amorphous In-Zn mixed oxide with a molar In-to-Zn ratio of 1:5, O atom (neighbours Zn at 1.92 Å (which has 4 O), Zn at 1.98 Å (4 O), In at 2.18 Å (6 O), In at 2.20 Å (6 O)), quenched, defect-free, sample ID 1, 1 eV broadening applied, energy calibrant: measured ZnO peak by r2SCAN with half a core hole (remark: not checked against measurements; a learned potential made the glass) → oxygen K-edge photoabsorption cross section at peak 1 of 2 0.87 Mb, maximum cross-section σ_max of O K-edge absorption peak 2 of 2 1.07 Mb
a-InGaZnO4 (low density, 5.53 g/cc), O atom (neighbours Ga at 1.82 Å (which has 4 O), Zn at 1.89 Å (4 O), Zn at 1.90 Å (5 O)), quenched, defect-free, sample ID 6, 1 eV broadening applied, energy calibrant: measured ZnO peak by r2SCAN with a full core hole (remark: not checked against measurements; a learned potential made the glass) → oxygen K-edge photoabsorption cross section at peak 1 of 3 1.11 Mb, maximum cross-section σ_max of O K-edge absorption peak 2 of 3 1.05 Mb, O K-edge absorption cross section at the 3rd of 3 peaks 0.43 Mb
amorphous Ga-Zn mixed oxide with a molar Ga-to-Zn ratio of 1:1, O atom (neighbours Ga at 1.92 Å (which has 4 O), Ga at 1.92 Å (4 O), Zn at 2.04 Å (5 O), Zn at 2.08 Å (4 O)), quenched, defect-free, sample ID 3, 1 eV broadening applied, energy calibrant: measured ZnO peak by LAK with a full core hole on r2SCAN geometries (remark: not checked against measurements; a learned potential made the glass) → oxygen K-edge photoabsorption cross section at peak 1 of 2 1.16 Mb, maximum cross-section σ_max of O K-edge absorption peak 2 of 2 1.33 Mb
a-In–Ga–Zn–O with cation ratio In:Ga:Zn = 2:3:1, O atom (neighbours Ga at 1.90 Å (which has 5 O), Ga at 2.01 Å (5 O), In at 2.17 Å (6 O), Ga at 2.19 Å (5 O); 2.4 Å from the defect) at an O vacancy (charge +2; the missing O was bonded to 1 In and 2 Ga; nearest metals In at 2.1 Å, Ga at 2.3 Å, Ga at 2.5 Å, Ga at 2.6 Å and Ga at 3.5 Å), 1 eV smearing, energy calibration from the experimental ZnO peak position by r2SCAN with a full core hole (remark: not checked against measurements; a learned potential made the glass) → oxygen K-edge photoabsorption cross section at peak 1 of 2 1.37 Mb, maximum cross-section σ_max of O K-edge absorption peak 2 of 2 0.89 Mb
amorphous In-Ga oxide (In:Ga = 1:2), O atom (neighbours Ga at 1.86 Å (which has 4 O), Ga at 1.88 Å (4 O), In at 2.10 Å (6 O); 2.23 Å from the defect) at an O vacancy (charge 0; the missing O was bonded to 3 In and 1 Ga; nearest metals In at 1.7 Å, Ga at 2.1 Å, In at 2.3 Å, In at 2.4 Å and Ga at 3.0 Å), 1 eV broadening, energy scale calibrated to ZnO's measured peak by r2SCAN with half a core hole (remark: not checked against measurements; a learned potential made the glass) → oxygen K-edge photoabsorption cross section at peak 1 of 3 0.95 Mb, maximum cross-section σ_max of O K-edge absorption peak 2 of 3 1.17 Mb, O K-edge absorption cross section at the 3rd of 3 peaks 0.50 Mb
amorphous Ga-Zn mixed oxide with a molar Ga-to-Zn ratio of 5:1, O atom (neighbours Ga at 1.83 Å (which has 4 O), Ga at 1.84 Å (5 O), Zn at 2.03 Å (5 O)), defect-free melt-quenched model 4, after rearrangement to a lower-energy configuration, 1 eV broadening, energies calibrated against the measured peak of ZnO by LAK with a full core hole on r2SCAN geometries (remark: not checked against measurements; a learned potential made the glass) → oxygen K-edge photoabsorption cross section at peak 1 of 3 1.20 Mb, maximum cross-section σ_max of O K-edge absorption peak 2 of 3 0.88 Mb, O K-edge absorption cross section at the 3rd of 3 peaks 0.93 Mb
a-In–Ga–Zn–O with cation ratio In:Ga:Zn = 1:1:2, O atom (neighbours Zn at 1.89 Å (which has 4 O), In at 2.12 Å (6 O), In at 2.13 Å (6 O)), quenched, defect-free, sample ID 8, 1 eV broadening applied, energy calibrant: measured ZnO peak by r2SCAN with half a core hole (remark: not checked against measurements; a learned potential made the glass) → oxygen K-edge photoabsorption cross section at peak 1 of 4 0.76 Mb, maximum cross-section σ_max of O K-edge absorption peak 2 of 4 0.90 Mb, O K-edge absorption cross section at the 3rd of 4 peaks 0.84 Mb, peak absorption cross section σ_peak at the oxygen K edge (4th peak out of 4) 0.55 Mb
a-In–Ga–Zn–O with cation ratio In:Ga:Zn = 3:2:1, O atom (neighbours Ga at 1.81 Å (which has 4 O), Zn at 2.06 Å (5 O), In at 2.23 Å (6 O), In at 2.31 Å (6 O); 2.72 Å from the defect) at an O vacancy (charge +2; the missing O was bonded to 1 In, 2 Ga and 1 Zn; nearest metals Zn at 2.4 Å, Ga at 2.5 Å, In at 2.8 Å, Ga at 2.9 Å and Ga at 3.5 Å), 1 eV smearing, energy calibration from the experimental ZnO peak position by LAK with a full core hole on r2SCAN geometries (remark: not checked against measurements; a learned potential made the glass) → oxygen K-edge photoabsorption cross section at peak 1 of 3 1.07 Mb, maximum cross-section σ_max of O K-edge absorption peak 2 of 3 0.81 Mb, O K-edge absorption cross section at the 3rd of 3 peaks 0.56 Mb
amorphous In-Ga oxide (In:Ga = 3:1), O atom (neighbours In at 2.10 Å (which has 5 O), In at 2.20 Å (5 O), In at 2.24 Å (5 O), In at 2.36 Å (6 O)), defect-free, quenched sample 7, 1 eV broadening, energy scale calibrated to ZnO's measured peak by r2SCAN with a full core hole (remark: not checked against measurements; a learned potential made the glass) → oxygen K-edge photoabsorption cross section at peak 1 of 2 1.26 Mb, maximum cross-section σ_max of O K-edge absorption peak 2 of 2 0.70 Mb
a-In–Ga–Zn–O with cation ratio In:Ga:Zn = 1:3:2, O atom (neighbours Ga at 1.82 Å (which has 4 O), Ga at 1.83 Å (4 O), Zn at 1.97 Å (4 O)), quenched, defect-free, sample ID 5, 1 eV broadening applied, energy calibrant: measured ZnO peak by LAK with a full core hole on r2SCAN geometries (remark: not checked against measurements; a learned potential made the glass) → oxygen K-edge photoabsorption cross section at peak 1 of 2 1.31 Mb, maximum cross-section σ_max of O K-edge absorption peak 2 of 2 0.45 Mb
amorphous In-Ga mixed oxide with a molar In-to-Ga ratio of 1:5, O atom (neighbours Ga at 1.84 Å (which has 4 O), Ga at 1.84 Å (4 O), Ga at 2.08 Å (5 O)), quenched, defect-free, sample ID 8, 1 eV broadening applied, energy calibrant: measured ZnO peak by r2SCAN with half a core hole (remark: not checked against measurements; a learned potential made the glass) → oxygen K-edge photoabsorption cross section at peak 1 of 3 1.12 Mb, maximum cross-section σ_max of O K-edge absorption peak 2 of 3 1.10 Mb, O K-edge absorption cross section at the 3rd of 3 peaks 0.55 Mb
amorphous Ga-Zn mixed oxide with a molar Ga-to-Zn ratio of 2:1, O atom (neighbours Ga at 1.82 Å (which has 4 O), Ga at 1.83 Å (4 O), Zn at 2.03 Å (4 O)), quenched, defect-free, sample ID 3, 1 eV broadening applied, energy calibrant: measured ZnO peak by r2SCAN with half a core hole (remark: not checked against measurements; a learned potential made the glass) → oxygen K-edge photoabsorption cross section at peak 1 of 3 1.14 Mb, maximum cross-section σ_max of O K-edge absorption peak 2 of 3 0.83 Mb, O K-edge absorption cross section at the 3rd of 3 peaks 0.54 Mb
a-In–Ga–Zn–O with cation ratio In:Ga:Zn = 2:1:3, O atom (neighbours Zn at 1.92 Å (which has 4 O), Zn at 1.94 Å (4 O), Zn at 1.97 Å (5 O), Zn at 1.98 Å (4 O)), quenched, defect-free, sample ID 7, 1 eV broadening applied, energy calibrant: measured ZnO peak by r2SCAN with a full core hole (remark: not checked against measurements; a learned potential made the glass) → oxygen K-edge photoabsorption cross section at peak 1 of 3 0.73 Mb, maximum cross-section σ_max of O K-edge absorption peak 2 of 3 0.96 Mb, O K-edge absorption cross section at the 3rd of 3 peaks 0.85 Mb
a-In–Ga–Zn–O with cation ratio In:Ga:Zn = 3:1:1, O atom (neighbours Ga at 1.98 Å (which has 4 O), In at 2.05 Å (4 O), In at 2.06 Å (5 O), Zn at 2.11 Å (4 O); 1.87 Å from the defect) at an O vacancy (charge +2; the missing O was bonded to 3 In and 1 Zn; nearest metals Zn at 2.1 Å, In at 2.3 Å, In at 2.4 Å, In at 2.6 Å and Ga at 3.8 Å), 1 eV smearing, energy calibration from the experimental ZnO peak position by r2SCAN with a full core hole (remark: not checked against measurements; a learned potential made the glass) → oxygen K-edge photoabsorption cross section at peak 1 of 2 1.07 Mb, maximum cross-section σ_max of O K-edge absorption peak 2 of 2 0.86 Mb
amorphous Ga-Zn oxide (Ga:Zn = 1:2), O atom (of a hydroxyl; neighbours Zn at 1.87 Å (which has 4 O), Zn at 1.93 Å (4 O); H at 0.972 Å; 0.97 Å from the defect) at interstitial H (charge +1; as a hydroxyl; nearest metals Zn at 2.4 Å, Zn at 2.5 Å, Ga at 2.6 Å, Zn at 2.7 Å and Ga at 3.4 Å), 1 eV broadening, energy scale calibrated to ZnO's measured peak by LAK with a full core hole on r2SCAN geometries (remark: not checked against measurements; a learned potential made the glass; includes a lasting rearrangement of the glass) → O K-edge XANES peak cross-section (only peak) 1.41 Mb
amorphous In-Ga mixed oxide with a molar In-to-Ga ratio of 2:1, O atom (neighbours In at 2.08 Å (which has 5 O), In at 2.09 Å (5 O), In at 2.24 Å (6 O); 2.63 Å from the defect) at an O vacancy (charge +2; the missing O was bonded to 2 In and 1 Ga; nearest metals Ga at 2.1 Å, In at 2.3 Å, In at 2.4 Å, In at 3.4 Å and In at 3.6 Å), 1 eV smearing, energy calibration from the experimental ZnO peak position by r2SCAN with half a core hole (remark: not checked against measurements; a learned potential made the glass) → oxygen K-edge photoabsorption cross section at peak 1 of 4 1.09 Mb, maximum cross-section σ_max of O K-edge absorption peak 2 of 4 0.93 Mb, O K-edge absorption cross section at the 3rd of 4 peaks 0.43 Mb, peak absorption cross section σ_peak at the oxygen K edge (4th peak out of 4) 0.43 Mb